With PBEsol with a finer k-mesh on r2SCAN+rVV10 geometries, we obtain for a shorted capacitor of wurtzite Al0.67Sc0.33N (0001) between Pt(111) electrodes (8 cation planes thick, ordered alloy with zigzag chains of the rarer cation, fcc Pt strained to fit the film, single domain, with 1/3 F added for each outermost cation at its top interface, polarized toward the top interface) (remark: not checked against measurements; includes any change in the interface's reconstruction) an energy change from the stoichiometric interface (relative to F2 at 0 K, uncorrected) of -2.63 eV per F added.